First-principles data

c-Si (Fd-3m) at a substitutional O doping level of 7.7×10²⁰ cm⁻³ (atomic fraction 1.56%), ordered neutral dopants, lattice constants fixed at pristine r2SCAN values, dopant site symmetry mm2, SOC neglected
functional: LAK on r2SCAN geometries
remark: not checked against measurements
energy of the lowest VBM-derived level in the doped crystal relative to the undoped VBM: -0.143 eV
lowest-sublevel spectral weight of the split valence band edge E_v: 53 %
change in energy with doping of the next-to-lowest level arising from valence band edge splitting: 0.044 eV
spectral weight (SW) of the second lowest of the levels split from the top of the valence band: 30 %
change on doping of the energy of the third-lowest level split off the valence band edge: 0.901 eV
spectral weight of the third-lowest level into which the valence band edge splits: 9 %

free-standing HfO₂ slab (parent phase: polar orthorhombic Pca21, orientation: (110), cation layers: 8), polar c direction, ε_∥ = +3% (biaxial), both faces bare
functional: LDA on r2SCAN+rVV10 geometries
remark: not checked against measurements; it may have no barrier to the lower form; only metastable
surface formation energy (mean of both faces, relative to the equally strained crystal): 1.71 J/m^2
excess energy over the strain-free bulk monoclinic polymorph (P21/c): 685.5 meV per cation
abs. face-to-face vacuum-level offset: 0.00 eV

Mo (bcc) sigma-5 (210)[001] symmetric tilt boundary containing Se, Mo substitutional site, 1.1 Å off the boundary plane, 1 solute/0.89 nm²
functional: r2SCAN meta-GGA
remark: this method missed its lab check
E_seg vs. substitutional solute in bulk Mo (E_seg < 0: segregation favored): -1.08 eV

corundum (alumina), substitutional N on the O site neighboring substitutional Ca on the Al site (N_O–Ca_Al), charge +1, spin 1/2, about C1 symmetry, nucleus: O with 1 N at 1.42 Å and 2 Al at 1.87 to 2.07 Å, 1.42 Å from the atom with the most spin
functional: HSE06 hybrid DFT
remark: this charge is never the stable one
p-projected spin magnetization within the atom's PAW sphere: 0.053 electrons

cubic BAs [F-43m], Be on B's site next to C on As's site, in its lowest form at each charge
functional: HSE06 hybrid DFT
remark: the pair may not be bound; not checked against measurements
hydrostatic strain-induced shift in formation energy for charge state q = -2 at ΔV/V = -1.5%, with E_F at the valence band maximum: -151 meV
hydrostatic strain-induced shift in formation energy for charge state q = -2 at ΔV/V = +1.5%, with E_F at the valence band maximum: 142 meV
formation energy relative to the unstrained crystal at -2% biaxial strain in the (001) plane, most stable orientation, defect charge -2, Fermi energy at the valence band edge: -545 meV
formation energy relative to the unstrained crystal at +2% biaxial strain in the (001) plane, most stable orientation, defect charge -2, Fermi energy at the valence band edge: -120 meV
change in defect formation energy at -1% strain under uniaxial stress along [110] for charge state -2, most favorable orientation, Fermi level at the VBM: -228 meV
change in defect formation energy at +1% strain under uniaxial stress along [110] for charge state -2, most favorable orientation, Fermi level at the VBM: -38 meV

amorphous In-Zn oxide (In:Zn = 1:3), O atom (neighbours Zn at 1.87 Å (which has 4 O), Zn at 1.88 Å (4 O), Zn at 1.93 Å (4 O); 2.94 Å from the defect) at an O vacancy (charge 0; the missing O was bonded to 2 In and 1 Zn; nearest metals In at 2.0 Å, In at 2.1 Å, Zn at 2.6 Å, Zn at 2.8 Å and Zn at 3.4 Å), 1 eV broadening, energy scale calibrated to ZnO's measured peak
functional: LAK with a full core hole on r2SCAN geometries
remark: not checked against measurements; a learned potential made the glass; it may ionize in a larger cell
peak absorption cross section at the oxygen K edge (1st peak out of 3): 1.00 Mb
O K-edge XAS peak cross-section (peak 2 of 3): 0.55 Mb
oxygen K-edge X-ray absorption cross section at peak 3 of 3: 0.50 Mb

amorphous 4:1:1 indium-gallium-zinc oxide, O atom (bonded to 1 In, 2 Ga and 1 Zn; 3.97 Å from the defect) at interstitial H (charge +1; as a hydroxyl; nearest metals In at 2.5 Å, Zn at 2.5 Å, In at 2.6 Å, In at 2.8 Å and In at 3.0 Å)
functional: r2SCAN meta-GGA
remark: such values missed their lab check; a learned potential made the glass
¹⁷O NMR quadrupolar coupling parameter C_Q: -2.72 MHz
EFG tensor asymmetry: 0.46

Ga3AlP4 [P-43m], Pb on Al's site, an ordered alloy
functional: DD-RSH-CAM
remark: spin-orbit coupling matters here, and is left out; a charge may not be stable; this method missed its lab check
trap level E_t − E_v (-1/0): 2.29 eV
trap depth E_c − E_t (-1/0): 0.09 eV

a-HfO₂ on a-In₃GaZn₂O₈, Hf atom (bonded to 5 O at 2.01 to 2.13 Å; 2.3 Å from the defect's centre; 1.0 Å into the amorphous HfO2 from the interface) at an O vacancy (charge 0; 0.4 Å into the amorphous HfO2 from the interface) in a stack
functional: PBEsol ΔSCF on HSE06 geometries
remark: atoms' shifts narrowly missed their lab check; one small model of the interface; the frozen core made Hf's shifts 21% too large in test molecules
Hf 4f chemical shift from the average binding energy in the bulk-like region of the amorphous HfO₂ in the absence of the defect: 0.08 eV
initial-state contribution to the Hf 4f core-level shift relative to the mean line position inside defect-free amorphous HfO₂: 0.22 eV
Hf 4f final-state shift, referenced to the mean peak position in the interior of the pristine amorphous HfO₂: -0.14 eV

heavily Si-doped GaAlAs₂ (P-4m2) with 6.25% substitution on the Ga sublattice (6.8×10²⁰ cm⁻³), ordered alloy supercell, periodic charge-neutral doping, pristine r2SCAN lattice constants, SOC not included
functional: HSE06 on r2SCAN geometries
remark: not checked against measurements
ratio of free-electron concentration to dopant concentration: 1
computed bandgap of the undoped material: 1.825 eV

borophosphosilicate glass with three B and two P to 14 Si (modelled as Si28B6P4O75), reaction Si-O + HBr → Si-Br + H-O of one molecule with one Si-O bond, at one 1.62 Å bond picked as typical, with the attacked Si bonded to 4 O, and the leaving O to 2 Si at an angle of 142° to the bond
functional: r2SCAN+rVV10
remark: the glass is a bond-switching model; rough, as the saddle's unstable mode wasn't resolved; the attacked bond doesn't fully break
zero-point energy (ZPE) contribution to the transition state energy, referenced to the isolated molecule and the empty glass: 0.09 eV

HfZrO4 [Pc], F on O's site next to Ti on Hf's site, an ordered alloy, in its lowest form at each charge
functional: r2SCAN meta-GGA
remark: not checked against measurements
relaxation volume for q = -1, E_F at the VBM: 1.9 Å³
relaxation volume ΔV_rel of the -1 charge state, Fermi energy at the conduction band edge: -0.1 Å³

β-Si₃N₄(0001) with respective NH₂ and NH surface densities of 6.0 and 6.0 nm⁻², reaction N-H* + AlBr3 → N-AlBr2* + HBr (first ligand exchange), 1.50 nm² supercell
functional: RPBE//r2SCAN+rVV10
remark: r2SCAN+rVV10 missed its lab check on barriers; a higher saddle may lie on the way; the saddle may be that of another motion
forward barrier from the adsorbed state: 1.52 eV
TS energy relative to isolated reactants: 0.33 eV
E_b,rev from an intermediate state: 0.30 eV
overall energy barrier including desorption (largest rise from any state to a subsequent one): 1.52 eV

cubic calcium fluoride, vanadium interstitial defect, at the global minimum of its migration energy profile
functional: GGA-PBEsol
remark: depends on the cell's size; the supercell may bias an open shell's anisotropy; not checked against measurements
minimum eigenvalue of the elastic dipole tensor P(q = +2), electron chemical potential at the VBM (positive for a defect that expands the host): 8.9 eV
elastic dipole tensor, middle principal component, q = +2, E_F at VBM, positive if the defect expands the lattice: 8.9 eV
P_1 in the +2 charge state for E_F = E_v (elastic dipole principal values ordered P_1 ≥ P_2 ≥ P_3, positive for dilatation of the crystal): 16.4 eV

Sb in place of Si at the CSL interface of tetragonal MoSi₂(110) with body-centered cubic Ta(110), area per solute 1.06 nm², surface cell ratio 3:7, relative rotation 24.7°, residual Ta strain 1.4% / -3.1%
functional: RPBE
remark: not checked against measurements; an idealized interface, with no sites tried inside the Ta
E_seg at the most stable segregation site, relative to a substitutional site in bulk MoSi₂ (negative if bound): -0.39 eV

macedonite (lead titanate), Ar interstitial defect (Arᵢ), using elemental reference phases for the atomic chemical potentials
functional: HSE06 hybrid DFT
remark: a lower state may be missing; the guest may have taken a host atom's site; not checked against measurements
formation energy for E_F in the middle of the band gap: 5.56 eV
thermodynamically stable charge state at E_F = E_VBM + E_g/2: 0.00 e
defect formation energy ΔH_D,q (q = 0, E_F = E_V): 5.56 eV